Simulation summary

Q: What does PBEsol give for Zr substituting for Hf in Ti3HfCN3 [Pm-3m] (1 in 4)?
A: The DOS within ~0.4 eV of E_F is 0.369 states/eV per atom.

Task: estimate the PBEsol result for a neutral Cu vacancy in HfPt6Cu [P4/mmm] (32-atom cell).
Answer: DOS within ~0.4 eV of E_F 0.789 states/eV per atom

Task: estimate the rMS-RPBEl result for In4Ga2SbP5 [C2/m, #12].
Answer: DOS within ~0.4 eV of E_F 0.426 states/eV per atom

Q: What does r²SCAN-L give for a neutral Mg-on-Ni antisite defect in MgNi2In [P4/mmm, #123] (32-atom simulation cell)?
A: The DOS within ~0.4 eV of E_F is 0.519 states/eV per atom.

Q: What does HSE06 give for Hf3Zr3VBi2 [P31m]?
A: The DOS within ~0.4 eV of E_F is 0.591 states/eV per atom.

Task: estimate the r²SCAN+D3(BJ) result for a substitutional C impurity at the Se site (site 1 of 4) in TaSe2 [P-6m2, #187] (on 1 of 32 sublattice sites) (remark: doubtful: the cells may differ in a second way, such as a distortion that only some of them made, so their differences needn't come from the stated change).
Answer: DOS within ~0.4 eV of E_F 0.522 states/eV per atom

Q: What does HSEsol give for a neutral P-on-Sb antisite defect in Ca2Sc2Sb2P [I4/mmm, #139] (35-atom simulation cell)?
A: The DOS within ~0.4 eV of E_F is 0.436 states/eV per atom.

Task: estimate the LDA result for Ba2Cu3BiO6 [P4/mmm, #123].
Answer: DOS within ~0.4 eV of E_F 0.488 states/eV per atom

Task: estimate the TM result for a neutral Ir-on-Ni antisite (next to 8 Al) in IrPt2Ni3Al6 [P4mm] (48-atom cell).
Answer: DOS within ~0.4 eV of E_F 0.380 states/eV per atom

Task: estimate the HSE06 result for a neutral O interstitial in La6RhZn2 [P-62m, #189] (27-atom simulation cell).
Answer: DOS within ~0.4 eV of E_F 0.888 states/eV per atom

Q: What does LDA give for a neutral Ti-on-vanadium antisite defect in a sheet of TiV2Se6 (27-atom simulation cell)?
A: The DOS within ~0.4 eV of E_F is 0.563 states/eV per atom, the spin polarisation near the Fermi level is 14.23 % and the maximum spin magnetic moment on a single atom is 0.793 μB.

Task: estimate the PBEsol result for a substitutional O impurity at the N site (site 4 of 4) in ordered Ta0.75Nb1.25CN [Cm, #8] (on 1 of 12 sublattice sites).
Answer: DOS within ~0.4 eV of E_F 0.392 states/eV per atom

Q: What does r²SCAN+rVV10 give for Ni6In2C [P4/mmm, #123]?
A: The DOS within ~0.4 eV of E_F is 0.621 states/eV per atom.

Q: What does v2-sregTM give for Sc3Co2Si3 [Cmcm, #63]?
A: The DOS within ~0.4 eV of E_F is 0.674 states/eV per atom.

Task: estimate the vdW-DF3-opt1 result for a neutral W-on-Al antisite defect in V3W2Al [P4/mmm, #123] (24-atom simulation cell).
Answer: DOS within ~0.4 eV of E_F 0.848 states/eV per atom

Q: What does PBEsol give for Pd3Ni7 [P-6m2, #187]?
A: The DOS within ~0.4 eV of E_F is 1.622 states/eV per atom, the spin polarisation near the Fermi level is -59.31 %, the Voigt–Reuss–Hill shear modulus is 69.01 GPa, the E_VRH is 187.0 GPa, the stiffness matrix element C11 is 331.0 GPa and the stiffness matrix element C12 is 172.7 GPa.

Q: What does HSE03 give for a substitutional Sr impurity at the Ca site (15-fold site) in Ca2Ni12P7 [P-6, #174] (on 1 of 4 sublattice sites)?
A: The DOS within ~0.4 eV of E_F is 0.422 states/eV per atom.

Task: estimate the TM result for a neutral La vacancy in Mg3La3AuIn2 [P31m] (27-atom cell).
Answer: DOS within ~0.4 eV of E_F 0.894 states/eV per atom

Q: What does r2SCAN give for Na substituting for In in Bi2Te3-type In2Te3 [R-3m] (1 in 14) (remark: doubtful: the cells may differ in a second way, such as a distortion that only some of them made, so their differences needn't come from the stated change)?
A: The DOS within ~0.4 eV of E_F is 0.372 states/eV per atom.

Q: What does rMS-RPBEl give for Li substituting for Ag in Ca2Ag [I4/mmm] (1 in 9)?
A: The DOS within ~0.4 eV of E_F is 0.827 states/eV per atom.

Q: What does optPBE-vdW give for a substitutional Ga impurity at the Si site (site 3 of 3) in Y2Ir3Si5 [C2/c, #15] (on 1 of 20 sublattice sites)?
A: The DOS within ~0.4 eV of E_F is 0.372 states/eV per atom.

Task: estimate the r²SCAN+SOC result for Zr4Pd3PtIn8 [I4/mmm, #139].
Answer: DOS within ~0.4 eV of E_F 0.424 states/eV per atom

Q: What does v2-sregTM give for a neutral As vacancy defect in Ba2MnZn2As2O2 [I4/mmm, #139] (36-atom simulation cell)?
A: The DOS within ~0.4 eV of E_F is 0.158 states/eV per atom, the net spin magnetic moment per cell is 17.64 μB and the maximum spin magnetic moment on a single atom is 4.266 μB.

Task: estimate the HSE06 result for a substitutional Au impurity at the Ni site (site 2 of 3) in Ni8In2Bi [P4/mmm, #123] (on 1 of 32 sublattice sites).
Answer: DOS within ~0.4 eV of E_F 0.513 states/eV per atom

Task: estimate the BLYP result for HfNi3Zn2 [P-3m1, #164].
Answer: DOS within ~0.4 eV of E_F 0.607 states/eV per atom

Task: estimate the mTASK result for LaYAuSi3 [Fmmm, #69].
Answer: DOS within ~0.4 eV of E_F 0.278 states/eV per atom

Task: estimate the LDA result for Ti6GaSn2 [P31m, #157].
Answer: DOS within ~0.4 eV of E_F 0.991 states/eV per atom

Task: estimate the PBEsol result for a neutral K interstitial in Cu3AsS4 [P-43m, #215] (32-atom simulation cell).
Answer: DOS within ~0.4 eV of E_F 0.388 states/eV per atom

Q: What does vdW-DF-cx give for a substitutional Al impurity at the Zn site in Ba2ZnSi3 [Fmmm, #69] (on 1 of 4 sublattice sites)?
A: The DOS within ~0.4 eV of E_F is 0.432 states/eV per atom.

Task: estimate the r²SCAN+D3(BJ)+SOC result for Hf3Ta2NbC6 [P-3m1, #164].
Answer: DOS within ~0.4 eV of E_F 0.267 states/eV per atom

Task: estimate the HSE06 result for a substitutional Ta impurity at the Ti site in gamma-TiCu [P4/nmm, #129] (on 1 of 16 sublattice sites).
Answer: DOS within ~0.4 eV of E_F 0.415 states/eV per atom

Task: estimate the r2SCAN result for a neutral V-on-Si antisite in V6SiC3 [P21/m] (40-atom cell).
Answer: DOS within ~0.4 eV of E_F 0.598 states/eV per atom